Relaxed structures from a DFT study of Cl substituting for Si at the coincidence interface of tetragonal MoSi2(110) with two sheets of graphene

They can include metastable forms and reference structures, such as a clean host or a free molecule. Learned potentials proposed many of the starting structures, and made any amorphous part.

A periodic cell (C52ClMo24Si47), relaxed in r2SCAN+rVV10 with the first 38 atoms held:
124
Lattice="9.0194 0 0 4.4882 7.8234 0 0.1431 -0.2157 21.3268" pbc="T T T"
C 0.229 -0.022 15.705
C 7.858 0.377 15.692
C 2.656 0.578 15.69
C 1.267 0.98 15.689
C 5.082 1.182 15.696
C 3.694 1.58 15.695
C 7.508 1.781 15.691
C 6.119 2.185 15.692
C 9.935 2.381 15.688
C 8.547 2.784 15.687
C 3.344 2.985 15.715
C 10.973 3.387 15.701
C 5.771 3.59 15.687
C 4.384 3.991 15.701
C 8.198 4.189 15.678
C 6.811 4.592 15.677
C 10.623 4.79 15.678
C 9.237 5.19 15.684
C 4.03 5.392 15.701
C 11.661 5.792 15.689
C 6.461 5.994 15.694
C 5.07 6.396 15.718
C 8.884 6.595 15.711
C 7.495 6.999 15.694
C 11.312 7.197 15.695
C 9.923 7.601 15.713
Si 2.821 0.325 19.046
Si 11.767 5.507 19.044
Si 7.336 0.313 19.058
Si 5.017 1.593 19.059
Si 9.534 1.587 19.059
Mo 2.789 2.919 19.106
Mo 7.305 2.905 19.115
Si 5.071 4.234 19.056
Si 9.578 4.234 19.067
Si 7.263 5.503 19.064
Mo 5.035 6.819 19.105
Mo 9.533 6.828 19.109
Si 2.656 0.526 2.215
Si 7.168 0.525 2.213
Si 4.894 1.822 2.217
Si 9.407 1.822 2.216
Mo 2.646 3.129 2.208
Mo 7.154 3.129 2.208
Si 4.903 4.439 2.218
Si 9.411 4.438 2.216
Si 7.139 5.734 2.22
Si 11.652 5.735 2.218
Mo 4.888 7.042 2.206
Mo 9.396 7.044 2.209
Mo 10.528 5.082 4.45
Mo 3.767 1.176 4.465
Mo 8.283 1.183 4.45
Si 1.522 2.483 4.471
Si 6.034 2.485 4.468
Si 3.764 3.782 4.457
Si 8.268 3.779 4.466
Mo 6.024 5.08 4.457
Si 3.776 6.398 4.486
Si 8.27 6.39 4.474
Si 6.004 7.686 4.459
Si 10.514 7.69 4.455
Si 7.168 0.534 6.717
Si 4.882 1.82 6.724
Si 9.4 1.78 6.729
Mo 2.635 3.14 6.702
Mo 7.152 3.134 6.696
Si 9.394 4.465 6.72
Si 11.645 5.747 6.72
Mo 4.858 7.029 6.658
Mo 9.4 7.042 6.673
Si 2.662 0.506 6.763
Si 4.904 4.447 6.755
Si 7.103 5.759 6.785
Si 10.418 2.784 8.806
Si 6.01 -0.082 8.883
Mo 3.805 1.166 8.888
Mo 8.26 1.206 8.884
Si 6.015 2.484 8.907
Mo 6.016 5.026 8.942
Mo 10.539 5.174 8.876
Si 3.805 6.402 8.913
Si 3.722 3.818 8.992
Si 8.217 3.821 8.994
Si 8.28 6.386 8.961
Cl 1.505 0.901 9.907
C 5.832 3.47 12.441
C 5.479 4.876 12.424
C 4.089 5.278 12.449
C 10.331 6.081 12.441
C 4.103 0.062 12.488
C 6.531 0.662 12.457
C 5.143 1.065 12.463
C 8.958 1.266 12.524
C 7.569 1.667 12.472
C 9.997 2.271 12.541
C 4.793 2.469 12.462
C 3.404 2.871 12.492
C 7.219 3.071 12.461
C 9.645 3.672 12.481
C 8.257 4.074 12.463
C 3.053 4.276 12.463
C 10.684 4.676 12.452
C 7.908 5.478 12.457
C 6.518 5.882 12.45
C 8.942 6.48 12.463
C 12.758 6.682 12.468
C 11.37 7.083 12.456
C 6.166 7.285 12.523
C 4.777 7.685 12.521
C 2.718 0.464 12.55
C 2.367 1.87 12.555
Mo 3.919 0.959 21.302
Mo 8.431 0.955 21.303
Si 1.678 2.271 21.268
Si 6.187 2.269 21.271
Si 3.899 3.558 21.27
Si 8.408 3.556 21.273
Mo 6.164 4.869 21.305
Mo 10.675 4.87 21.303
Si 3.921 6.181 21.266
Si 8.429 6.183 21.271
Si 6.143 7.468 21.269
Si 10.651 7.468 21.27

A periodic cell (C52ClMo24Si47), relaxed in r2SCAN+rVV10 with the first 38 atoms held:
124
Lattice="9.0194 0 0 4.4882 7.8234 0 0.1431 -0.2157 21.3268" pbc="T T T"
C 0.229 -0.022 15.705
C 7.858 0.377 15.692
C 2.656 0.578 15.69
C 1.267 0.98 15.689
C 5.082 1.182 15.696
C 3.694 1.58 15.695
C 7.508 1.781 15.691
C 6.119 2.185 15.692
C 9.935 2.381 15.688
C 8.547 2.784 15.687
C 3.344 2.985 15.715
C 10.973 3.387 15.701
C 5.771 3.59 15.687
C 4.384 3.991 15.701
C 8.198 4.189 15.678
C 6.811 4.592 15.677
C 10.623 4.79 15.678
C 9.237 5.19 15.684
C 4.03 5.392 15.701
C 11.661 5.792 15.689
C 6.461 5.994 15.694
C 5.07 6.396 15.718
C 8.884 6.595 15.711
C 7.495 6.999 15.694
C 11.312 7.197 15.695
C 9.923 7.601 15.713
Si 2.821 0.325 19.046
Si 11.767 5.507 19.044
Si 7.336 0.313 19.058
Si 5.017 1.593 19.059
Si 9.534 1.587 19.059
Mo 2.789 2.919 19.106
Mo 7.305 2.905 19.115
Si 5.071 4.234 19.056
Si 9.578 4.234 19.067
Si 7.263 5.503 19.064
Mo 5.035 6.819 19.105
Mo 9.533 6.828 19.109
Si 2.656 0.52 2.214
Si 7.168 0.52 2.216
Si 4.894 1.817 2.212
Si 9.407 1.816 2.213
Mo 2.644 3.124 2.204
Mo 7.155 3.122 2.208
Si 4.899 4.43 2.216
Si 9.412 4.432 2.218
Si 7.14 5.728 2.215
Si 11.648 5.726 2.216
Mo 4.886 7.036 2.207
Mo 9.397 7.036 2.206
Mo 3.778 1.159 4.448
Mo 6.021 5.083 4.448
Mo 8.294 1.166 4.464
Si 1.526 2.479 4.457
Si 6.035 2.475 4.453
Si 3.754 3.767 4.484
Si 8.28 3.775 4.472
Mo 10.526 5.085 4.455
Si 3.766 6.383 4.453
Si 8.282 6.386 4.463
Si 6.008 7.682 4.47
Si 10.516 7.679 4.466
Si 7.178 0.521 6.721
Si 2.661 0.562 6.727
Si 4.892 1.807 6.715
Mo 2.669 3.134 6.655
Mo 7.147 3.123 6.671
Si 4.902 4.417 6.715
Si 7.154 5.698 6.716
Mo 4.893 7.023 6.698
Mo 9.396 7.03 6.693
Si 9.398 1.835 6.761
Si 9.443 4.406 6.784
Si 11.643 5.718 6.753
Si 6.126 7.377 8.798
Mo 3.802 1.133 8.884
Mo 8.258 1.175 8.883
Si 6.053 2.421 8.878
Si 3.719 3.767 8.899
Mo 6.003 4.989 8.872
Mo 10.526 5.139 8.94
Si 10.535 7.68 8.906
Si 8.264 3.775 8.965
Si 8.326 6.341 8.985
Si 3.802 6.351 8.998
Cl 1.532 1.417 9.917
C 10.675 4.813 12.446
C 5.471 5.013 12.444
C 10.323 6.219 12.443
C 0.281 -0.002 12.519
C 4.095 0.199 12.492
C 6.524 0.8 12.462
C 5.135 1.203 12.469
C 8.95 1.403 12.533
C 7.562 1.804 12.48
C 4.785 2.606 12.475
C 3.396 3.007 12.506
C 7.211 3.209 12.471
C 5.823 3.608 12.454
C 9.636 3.808 12.486
C 8.247 4.211 12.473
C 3.046 4.412 12.462
C 4.082 5.415 12.456
C 7.899 5.615 12.468
C 6.51 6.019 12.468
C 8.934 6.618 12.47
C 12.751 6.819 12.47
C 11.362 7.221 12.459
C 6.159 7.421 12.525
C 2.709 0.601 12.556
C 2.36 2.007 12.576
C 9.988 2.408 12.561
Mo 3.919 0.956 21.301
Mo 8.431 0.952 21.303
Si 1.677 2.267 21.269
Si 6.188 2.266 21.271
Si 3.899 3.555 21.267
Si 8.409 3.553 21.272
Mo 6.165 4.865 21.304
Mo 10.675 4.866 21.302
Si 3.921 6.178 21.267
Si 8.43 6.18 21.271
Si 6.143 7.464 21.266
Si 10.651 7.465 21.268

A periodic cell (C52ClMo24Si47), relaxed in r2SCAN+rVV10 with the first 38 atoms held:
124
Lattice="9.0194 0 0 4.4882 7.8234 0 0.1431 -0.2157 21.3268" pbc="T T T"
C 0.229 -0.022 15.705
C 7.858 0.377 15.692
C 2.656 0.578 15.69
C 1.267 0.98 15.689
C 5.082 1.182 15.696
C 3.694 1.58 15.695
C 7.508 1.781 15.691
C 6.119 2.185 15.692
C 9.935 2.381 15.688
C 8.547 2.784 15.687
C 3.344 2.985 15.715
C 10.973 3.387 15.701
C 5.771 3.59 15.687
C 4.384 3.991 15.701
C 8.198 4.189 15.678
C 6.811 4.592 15.677
C 10.623 4.79 15.678
C 9.237 5.19 15.684
C 4.03 5.392 15.701
C 11.661 5.792 15.689
C 6.461 5.994 15.694
C 5.07 6.396 15.718
C 8.884 6.595 15.711
C 7.495 6.999 15.694
C 11.312 7.197 15.695
C 9.923 7.601 15.713
Si 2.821 0.325 19.046
Si 11.767 5.507 19.044
Si 7.336 0.313 19.058
Si 5.017 1.593 19.059
Si 9.534 1.587 19.059
Mo 2.789 2.919 19.106
Mo 7.305 2.905 19.115
Si 5.071 4.234 19.056
Si 9.578 4.234 19.067
Si 7.263 5.503 19.064
Mo 5.035 6.819 19.105
Mo 9.533 6.828 19.109
Si 2.661 0.524 2.215
Si 7.168 0.522 2.213
Si 4.896 1.82 2.217
Si 9.406 1.819 2.216
Mo 2.645 3.128 2.206
Mo 7.155 3.126 2.208
Si 4.902 4.435 2.214
Si 9.413 4.436 2.212
Si 7.143 5.733 2.216
Si 11.652 5.733 2.215
Mo 4.889 7.041 2.207
Mo 9.399 7.039 2.204
Mo 6.016 5.085 4.448
Mo 10.537 5.078 4.448
Mo 3.774 1.179 4.454
Mo 8.283 1.164 4.464
Si 1.527 2.478 4.466
Si 6.028 2.475 4.472
Si 3.761 3.772 4.463
Si 8.272 3.775 4.453
Si 3.769 6.39 4.469
Si 8.287 6.397 4.483
Si 6.011 7.688 4.453
Si 10.512 7.689 4.457
Si 9.396 1.812 6.723
Mo 2.645 3.128 6.692
Mo 7.155 3.131 6.672
Si 4.916 4.409 6.714
Si 9.417 4.434 6.718
Si 7.148 5.724 6.713
Si 11.607 5.751 6.727
Mo 4.892 7.03 6.698
Mo 9.372 7.022 6.655
Si 2.665 0.525 6.75
Si 7.153 0.54 6.763
Si 4.899 1.779 6.781
Si 3.968 6.137 8.8
Mo 3.72 1.205 8.931
Mo 8.294 1.2 8.892
Si 10.535 2.467 8.909
Si 8.303 3.736 8.889
Mo 10.543 5.048 8.886
Mo 6.097 5.051 8.866
Si 8.298 6.417 8.897
Si 6.032 2.486 8.957
Si 3.774 3.711 8.977
Si 6.019 7.638 8.991
Cl 11.407 7.17 9.905
C 2.657 0.511 12.449
C 2.307 1.917 12.448
C 9.939 2.317 12.445
C 0.231 -0.094 12.497
C 4.047 0.109 12.475
C 5.086 1.112 12.498
C 8.9 1.312 12.463
C 7.509 1.714 12.495
C 4.735 2.518 12.473
C 3.347 2.92 12.465
C 7.16 3.118 12.474
C 5.773 3.519 12.469
C 9.586 3.72 12.452
C 8.198 4.121 12.46
C 2.997 4.322 12.485
C 10.626 4.725 12.484
C 5.422 4.924 12.458
C 4.033 5.327 12.505
C 7.85 5.525 12.463
C 6.461 5.928 12.455
C 8.886 6.528 12.497
C 6.109 7.331 12.463
C 6.472 0.711 12.559
C 10.274 6.128 12.551
C 12.703 6.728 12.564
C 11.311 7.131 12.611
Mo 3.92 0.958 21.301
Mo 8.432 0.954 21.303
Si 1.678 2.269 21.268
Si 6.188 2.267 21.27
Si 3.899 3.556 21.269
Si 8.409 3.554 21.273
Mo 6.165 4.867 21.304
Mo 10.676 4.868 21.302
Si 3.922 6.18 21.266
Si 8.43 6.182 21.269
Si 6.144 7.466 21.268
Si 10.652 7.467 21.269

A periodic cell (C52ClMo24Si47), relaxed in r2SCAN+rVV10 with the first 38 atoms held:
124
Lattice="9.0194 0 0 4.4882 7.8234 0 0.1431 -0.2157 21.3268" pbc="T T T"
C 0.229 -0.022 15.705
C 7.858 0.377 15.692
C 2.656 0.578 15.69
C 1.267 0.98 15.689
C 5.082 1.182 15.696
C 3.694 1.58 15.695
C 7.508 1.781 15.691
C 6.119 2.185 15.692
C 9.935 2.381 15.688
C 8.547 2.784 15.687
C 3.344 2.985 15.715
C 10.973 3.387 15.701
C 5.771 3.59 15.687
C 4.384 3.991 15.701
C 8.198 4.189 15.678
C 6.811 4.592 15.677
C 10.623 4.79 15.678
C 9.237 5.19 15.684
C 4.03 5.392 15.701
C 11.661 5.792 15.689
C 6.461 5.994 15.694
C 5.07 6.396 15.718
C 8.884 6.595 15.711
C 7.495 6.999 15.694
C 11.312 7.197 15.695
C 9.923 7.601 15.713
Si 2.821 0.325 19.046
Si 11.767 5.507 19.044
Si 7.336 0.313 19.058
Si 5.017 1.593 19.059
Si 9.534 1.587 19.059
Mo 2.789 2.919 19.106
Mo 7.305 2.905 19.115
Si 5.071 4.234 19.056
Si 9.578 4.234 19.067
Si 7.263 5.503 19.064
Mo 5.035 6.819 19.105
Mo 9.533 6.828 19.109
Si 2.656 0.518 2.213
Si 7.167 0.518 2.211
Si 4.896 1.815 2.215
Si 9.406 1.815 2.214
Mo 2.643 3.124 2.207
Mo 7.153 3.121 2.204
Si 4.903 4.43 2.216
Si 9.41 4.429 2.213
Si 7.139 5.725 2.219
Si 11.649 5.725 2.216
Mo 4.887 7.034 2.206
Mo 9.397 7.032 2.207
Mo 3.77 1.164 4.447
Mo 8.29 1.158 4.447
Si 1.522 2.469 4.468
Si 6.039 2.476 4.482
Si 3.764 3.767 4.454
Si 8.266 3.768 4.457
Mo 6.015 5.082 4.454
Mo 10.525 5.067 4.463
Si 3.769 6.381 4.465
Si 8.269 6.378 4.471
Si 6.002 7.676 4.462
Si 10.514 7.677 4.452
Si 2.669 0.486 6.715
Si 7.169 0.511 6.713
Si 4.901 1.8 6.712
Si 9.362 1.828 6.727
Mo 2.645 3.105 6.698
Mo 7.123 3.1 6.654
Si 11.637 5.711 6.724
Mo 4.885 7.029 6.693
Mo 9.396 7.03 6.67
Si 4.906 4.426 6.751
Si 9.393 4.44 6.759
Si 7.139 5.679 6.782
Si 1.726 2.224 8.809
Mo 3.856 1.121 8.865
Mo 8.293 1.129 8.879
Si 6.046 2.502 8.896
Mo 5.957 5.107 8.938
Mo 10.533 5.092 8.89
Si 12.774 6.366 8.913
Si 10.549 7.629 8.88
Si 3.771 3.712 8.992
Si 8.27 6.378 8.959
Si 6.014 7.615 8.975
Cl 9.132 3.236 9.901
C 5.522 5.013 12.427
C 4.132 5.415 12.449
C 6.562 6.018 12.446
C 0.333 -0.002 12.481
C 4.148 0.198 12.454
C 2.758 0.601 12.473
C 6.575 0.8 12.465
C 5.186 1.202 12.454
C 9.004 1.402 12.525
C 7.613 1.803 12.501
C 2.409 2.006 12.512
C 4.835 2.606 12.459
C 3.448 3.008 12.487
C 7.264 3.208 12.507
C 5.875 3.607 12.451
C 3.097 4.411 12.479
C 10.724 4.811 12.513
C 7.95 5.615 12.489
C 10.374 6.218 12.478
C 8.986 6.619 12.48
C 12.801 6.818 12.462
C 11.412 7.22 12.466
C 6.21 7.421 12.467
C 10.042 2.405 12.572
C 9.69 3.811 12.589
C 8.3 4.212 12.552
Mo 3.918 0.955 21.301
Mo 8.431 0.951 21.302
Si 1.678 2.266 21.267
Si 6.187 2.264 21.268
Si 3.899 3.553 21.269
Si 8.408 3.552 21.273
Mo 6.164 4.864 21.304
Mo 10.675 4.865 21.302
Si 3.921 6.177 21.266
Si 8.429 6.179 21.27
Si 6.143 7.463 21.267
Si 10.651 7.463 21.269

A periodic cell (C52ClMo24Si47), relaxed in r2SCAN+rVV10 with the first 38 atoms held:
124
Lattice="9.0194 0 0 4.4882 7.8234 0 0.1431 -0.2157 21.3268" pbc="T T T"
C 0.229 -0.022 15.705
C 7.858 0.377 15.692
C 2.656 0.578 15.69
C 1.267 0.98 15.689
C 5.082 1.182 15.696
C 3.694 1.58 15.695
C 7.508 1.781 15.691
C 6.119 2.185 15.692
C 9.935 2.381 15.688
C 8.547 2.784 15.687
C 3.344 2.985 15.715
C 10.973 3.387 15.701
C 5.771 3.59 15.687
C 4.384 3.991 15.701
C 8.198 4.189 15.678
C 6.811 4.592 15.677
C 10.623 4.79 15.678
C 9.237 5.19 15.684
C 4.03 5.392 15.701
C 11.661 5.792 15.689
C 6.461 5.994 15.694
C 5.07 6.396 15.718
C 8.884 6.595 15.711
C 7.495 6.999 15.694
C 11.312 7.197 15.695
C 9.923 7.601 15.713
Si 2.821 0.325 19.046
Si 11.767 5.507 19.044
Si 7.336 0.313 19.058
Si 5.017 1.593 19.059
Si 9.534 1.587 19.059
Mo 2.789 2.919 19.106
Mo 7.305 2.905 19.115
Si 5.071 4.234 19.056
Si 9.578 4.234 19.067
Si 7.263 5.503 19.064
Mo 5.035 6.819 19.105
Mo 9.533 6.828 19.109
Si 2.667 0.521 2.216
Si 7.175 0.518 2.215
Si 4.903 1.815 2.218
Si 9.416 1.816 2.216
Mo 2.651 3.123 2.205
Mo 7.16 3.124 2.209
Si 4.908 4.43 2.214
Si 9.421 4.43 2.213
Si 7.147 5.726 2.217
Si 11.659 5.727 2.215
Mo 4.898 7.033 2.207
Mo 9.406 7.035 2.206
Mo 8.296 1.16 4.448
Mo 10.54 5.083 4.449
Mo 3.792 1.157 4.455
Si 1.544 2.475 4.484
Si 6.038 2.468 4.473
Si 3.772 3.763 4.457
Si 8.283 3.768 4.454
Mo 6.023 5.076 4.464
Si 3.778 6.384 4.469
Si 8.29 6.386 4.466
Si 6.02 7.683 4.454
Si 10.524 7.679 4.463
Si 7.168 0.539 6.717
Si 9.417 1.822 6.716
Mo 2.63 3.103 6.655
Mo 7.172 3.117 6.673
Si 9.427 4.43 6.719
Si 7.142 5.718 6.722
Si 11.659 5.676 6.73
Mo 4.894 7.039 6.697
Mo 9.414 7.028 6.694
Si 2.678 0.52 6.75
Si 4.877 1.832 6.782
Si 4.921 4.404 6.758
Si 12.698 6.678 8.81
Mo 3.8 1.09 8.934
Mo 8.317 1.248 8.872
Si 1.582 2.47 8.906
Si 8.267 3.815 8.889
Mo 6.059 5.068 8.882
Mo 10.525 5.099 8.889
Si 8.278 6.376 8.91
Si 6.055 2.46 8.959
Si 5.991 7.712 8.987
Si 10.491 7.716 8.979
Cl 3.764 4.774 9.901
C 3.92 0.16 12.434
C 2.53 0.563 12.447
C 4.959 1.166 12.447
C 8.774 1.365 12.439
C 7.384 1.767 12.447
C 8.76 6.579 12.449
C 9.125 -0.041 12.481
C 6.347 0.762 12.453
C 2.181 1.969 12.469
C 9.813 2.369 12.46
C 4.608 2.57 12.497
C 3.22 2.972 12.526
C 7.034 3.171 12.473
C 5.648 3.572 12.515
C 9.461 3.77 12.469
C 8.073 4.172 12.465
C 10.501 4.773 12.502
C 7.723 5.576 12.46
C 6.333 5.979 12.488
C 10.148 6.179 12.47
C 12.576 6.78 12.531
C 11.187 7.183 12.482
C 5.982 7.384 12.475
C 2.868 4.373 12.584
C 5.296 4.976 12.554
C 3.907 5.379 12.604
Mo 3.923 0.956 21.301
Mo 8.435 0.952 21.303
Si 1.682 2.267 21.267
Si 6.191 2.265 21.27
Si 3.903 3.554 21.269
Si 8.413 3.552 21.273
Mo 6.169 4.865 21.304
Mo 10.68 4.866 21.302
Si 3.925 6.178 21.266
Si 8.434 6.18 21.271
Si 6.147 7.464 21.268
Si 10.656 7.464 21.269

A periodic cell (C52ClMo24Si47), relaxed in r2SCAN+rVV10 with the first 38 atoms held:
124
Lattice="9.0194 0 0 4.4882 7.8234 0 0.1431 -0.2157 21.3268" pbc="T T T"
C 0.229 -0.022 15.705
C 7.858 0.377 15.692
C 2.656 0.578 15.69
C 1.267 0.98 15.689
C 5.082 1.182 15.696
C 3.694 1.58 15.695
C 7.508 1.781 15.691
C 6.119 2.185 15.692
C 9.935 2.381 15.688
C 8.547 2.784 15.687
C 3.344 2.985 15.715
C 10.973 3.387 15.701
C 5.771 3.59 15.687
C 4.384 3.991 15.701
C 8.198 4.189 15.678
C 6.811 4.592 15.677
C 10.623 4.79 15.678
C 9.237 5.19 15.684
C 4.03 5.392 15.701
C 11.661 5.792 15.689
C 6.461 5.994 15.694
C 5.07 6.396 15.718
C 8.884 6.595 15.711
C 7.495 6.999 15.694
C 11.312 7.197 15.695
C 9.923 7.601 15.713
Si 2.821 0.325 19.046
Si 11.767 5.507 19.044
Si 7.336 0.313 19.058
Si 5.017 1.593 19.059
Si 9.534 1.587 19.059
Mo 2.789 2.919 19.106
Mo 7.305 2.905 19.115
Si 5.071 4.234 19.056
Si 9.578 4.234 19.067
Si 7.263 5.503 19.064
Mo 5.035 6.819 19.105
Mo 9.533 6.828 19.109
Si 2.662 0.522 2.213
Si 7.174 0.524 2.215
Si 4.902 1.821 2.215
Si 9.41 1.818 2.217
Mo 2.648 3.128 2.208
Mo 7.159 3.126 2.204
Si 4.907 4.434 2.212
Si 9.416 4.434 2.214
Si 7.146 5.731 2.215
Si 11.655 5.731 2.215
Mo 4.894 7.037 2.206
Mo 9.405 7.038 2.206
Mo 3.782 1.164 4.447
Mo 6.026 5.089 4.448
Mo 8.298 1.163 4.454
Si 1.524 2.473 4.471
Si 6.05 2.481 4.482
Si 3.768 3.773 4.452
Si 8.278 3.769 4.456
Mo 10.529 5.082 4.463
Si 3.776 6.391 4.465
Si 8.284 6.39 4.469
Si 6.01 7.685 4.463
Si 10.526 7.688 4.453
Si 2.651 0.546 6.715
Si 7.182 0.527 6.75
Si 4.902 1.828 6.711
Mo 2.656 3.125 6.67
Mo 7.134 3.111 6.654
Si 4.912 4.438 6.715
Si 7.144 5.682 6.728
Si 11.646 5.725 6.723
Mo 4.897 7.037 6.694
Mo 9.4 7.044 6.697
Si 9.381 1.84 6.782
Si 9.426 4.412 6.759
Si 8.173 6.686 8.801
Mo 8.303 1.11 8.934
Mo 3.801 1.253 8.863
Si 6.083 2.475 8.895
Si 3.749 3.823 8.878
Mo 6.002 5.107 8.888
Mo 10.564 5.072 8.89
Si 12.78 6.39 8.914
Si 1.539 2.468 8.961
Si 5.97 7.72 8.982
Si 10.495 7.72 8.991
Cl 8.273 4.801 9.907
C 0.179 -0.085 12.459
C 3.992 0.117 12.491
C 2.604 0.52 12.483
C 6.419 0.718 12.461
C 5.032 1.12 12.467
C 8.848 1.32 12.452
C 7.458 1.722 12.461
C 2.255 1.925 12.471
C 9.887 2.326 12.481
C 4.682 2.525 12.465
C 3.294 2.927 12.466
C 7.109 3.127 12.516
C 5.72 3.526 12.483
C 9.534 3.727 12.533
C 2.943 4.33 12.462
C 10.571 4.731 12.489
C 5.369 4.931 12.471
C 3.979 5.333 12.458
C 6.41 5.936 12.518
C 10.219 6.137 12.496
C 8.831 6.538 12.542
C 12.648 6.736 12.459
C 11.259 7.139 12.468
C 6.056 7.34 12.486
C 8.146 4.127 12.589
C 7.794 5.536 12.592
Mo 3.921 0.958 21.301
Mo 8.434 0.953 21.302
Si 1.68 2.268 21.268
Si 6.19 2.267 21.269
Si 3.901 3.556 21.269
Si 8.412 3.554 21.273
Mo 6.168 4.867 21.303
Mo 10.678 4.868 21.302
Si 3.924 6.179 21.266
Si 8.433 6.182 21.27
Si 6.146 7.466 21.267
Si 10.654 7.466 21.269

A periodic cell (C52ClMo24Si47), relaxed in r2SCAN+rVV10 with the first 38 atoms held:
124
Lattice="9.0194 0 0 4.4882 7.8234 0 0.1431 -0.2157 21.3268" pbc="T T T"
C 0.229 -0.022 15.705
C 7.858 0.377 15.692
C 2.656 0.578 15.69
C 1.267 0.98 15.689
C 5.082 1.182 15.696
C 3.694 1.58 15.695
C 7.508 1.781 15.691
C 6.119 2.185 15.692
C 9.935 2.381 15.688
C 8.547 2.784 15.687
C 3.344 2.985 15.715
C 10.973 3.387 15.701
C 5.771 3.59 15.687
C 4.384 3.991 15.701
C 8.198 4.189 15.678
C 6.811 4.592 15.677
C 10.623 4.79 15.678
C 9.237 5.19 15.684
C 4.03 5.392 15.701
C 11.661 5.792 15.689
C 6.461 5.994 15.694
C 5.07 6.396 15.718
C 8.884 6.595 15.711
C 7.495 6.999 15.694
C 11.312 7.197 15.695
C 9.923 7.601 15.713
Si 2.821 0.325 19.046
Si 11.767 5.507 19.044
Si 7.336 0.313 19.058
Si 5.017 1.593 19.059
Si 9.534 1.587 19.059
Mo 2.789 2.919 19.106
Mo 7.305 2.905 19.115
Si 5.071 4.234 19.056
Si 9.578 4.234 19.067
Si 7.263 5.503 19.064
Mo 5.035 6.819 19.105
Mo 9.533 6.828 19.109
Si 2.66 0.52 2.22
Si 7.171 0.52 2.217
Si 4.896 1.816 2.218
Si 9.409 1.816 2.215
Mo 2.647 3.124 2.206
Mo 7.156 3.121 2.209
Si 4.902 4.43 2.218
Si 9.414 4.43 2.217
Si 7.143 5.728 2.217
Si 11.653 5.727 2.214
Mo 4.89 7.037 2.21
Mo 9.4 7.035 2.207
Mo 3.784 1.158 4.457
Mo 8.294 1.174 4.466
Si 1.534 2.472 4.459
Si 6.034 2.473 4.458
Si 3.76 3.764 4.486
Si 8.277 3.771 4.473
Mo 6.03 5.075 4.45
Mo 10.529 5.083 4.451
Si 3.774 6.386 4.455
Si 8.285 6.388 4.466
Si 6.018 7.686 4.475
Si 10.518 7.682 4.468
Si 7.181 0.525 6.725
Mo 2.675 3.136 6.657
Mo 7.153 3.13 6.703
Si 4.898 4.435 6.718
Si 9.456 4.408 6.734
Si 7.129 5.748 6.72
Si 11.649 5.725 6.718
Mo 4.892 7.027 6.674
Mo 9.401 7.03 6.696
Si 2.659 0.555 6.791
Si 4.892 1.809 6.757
Si 9.425 1.796 6.76
Si 8.073 4.002 8.817
Mo 3.836 1.122 8.947
Mo 8.284 1.138 8.888
Si 3.753 3.728 8.901
Mo 5.944 5.105 8.874
Mo 10.527 5.11 8.887
Si 12.76 6.427 8.883
Si 10.53 7.694 8.909
Si 6.027 2.513 9.005
Si 8.268 6.436 8.978
Si 6.014 7.671 8.976
Cl 9.686 2.982 9.9
C 5.421 -0.089 12.435
C 4.031 0.311 12.416
C 6.457 0.913 12.448
C 3.679 1.718 12.425
C 4.72 2.721 12.44
C 4.367 4.121 12.444
C 5.406 5.126 12.427
C 5.055 6.531 12.442
C 12.687 6.931 12.447
C 7.48 7.131 12.442
C 7.847 0.512 12.458
C 1.253 1.115 12.495
C 8.884 1.517 12.516
C 2.289 2.119 12.493
C 6.108 2.319 12.458
C 7.146 3.321 12.501
C 10.96 3.523 12.543
C 2.978 4.522 12.476
C 6.796 4.725 12.462
C 9.221 5.326 12.503
C 7.832 5.729 12.469
C 11.649 5.928 12.454
C 10.26 6.33 12.457
C 6.093 7.534 12.453
C 8.531 2.921 12.566
C 9.571 3.926 12.578
Mo 3.921 0.956 21.302
Mo 8.433 0.952 21.304
Si 1.679 2.267 21.27
Si 6.189 2.265 21.272
Si 3.901 3.554 21.268
Si 8.41 3.552 21.272
Mo 6.166 4.866 21.305
Mo 10.676 4.866 21.303
Si 3.923 6.178 21.268
Si 8.431 6.18 21.272
Si 6.145 7.465 21.267
Si 10.653 7.465 21.269
